Crystal  Symmetry  Case  Theory  Remark  Result
monoclinic Al2ScYN4  P2/m  -  r2SCAN  -  electron band mass 0.37 m_e
monoclinic ordered Cu2Sn0.5Ge0.5S3  Cm  +3% biaxial strain parallel to (100)  PET-OMat-S (machine-learned potential)  -  strain energy per atom 13.99 meV atom⁻¹; average in-plane stress (σ_xx + σ_yy)/2 (tensile > 0) 3.683 GPa
hexagonal ZrSc2O  P63/mmc  -  r2SCAN  -  volume 17 Å3/atom
Ta4NiPd5  Cmmm  -  PET-OMat-S (machine-learned potential)  without LO-TO splitting  top zone-centre optical mode 196 cm^-1
trigonal ZnHg2SSe2  P3m1  -  r2SCAN  -  lowest optical phonon frequency at Γ (imaginary shown as negative) 14.34 cm^-1
RhAsSe  Pca21  on the lattice of RhAsS  r2SCAN  -  mean nearest-neighbour distance 2.387 Å; average Se-site bond length (4 nearest neighbors) 2.433 Å
hexagonal Al3Ga2CuY3  P-62m  -  SCAN  -  density of states N(E) averaged over approximately E_F ± 0.2 eV 0.397 states/eV per atom
orthorhombic BiIn2Al2AsSb2  Fmm2  -  LDA  doubtful: the gap is so narrow that the bands may be inverted  orientationally averaged effective hole mass (harmonic average) 0.051 m_e
monoclinic In3Cd3P3SeS2  Cm  -  PBEsol  -  bulk modulus 62 GPa
monoclinic GaAl2In3N6  C2/m  -  HISS  -  computed lowest direct band-gap energy E_dir 3.383 eV; orientationally averaged effective hole mass (harmonic average) 0.538 m_e
rhombohedral Al3Ga2Y2As7  R3m  -  r2SCAN  -  volume 26 Å3/atom
MnPd5  P-62m  +4.5% shear strain between [1-100] and [11-20]  PET-OMat-S (machine-learned potential)  not the ground state; without LO-TO splitting  top zone-centre optical mode 207 cm^-1
orthorhombic SnCaO3  Cmcm  -  r2SCAN+rVV10  doubtful: it includes the strain energy of another functional's geometry  relative total energy (R-3 phase taken as zero) 4.84 meV atom⁻¹
monoclinic Al4Se3S2  C2/m  -  BEEF-vdW  -  formation energy per atom -0.7 eV per atom
T′-CuLa2O4  -  +2% biaxial (001) strain at constant perpendicular cell length  r2SCAN  doubtful  e-ph resistivity at 300 K (I ∥ c) 118900 μΩ-cm
monoclinic In2AuAg3La2Mg2  C2  -  SevenNet-0 (machine-learned potential)  -  volume 24 Å3/atom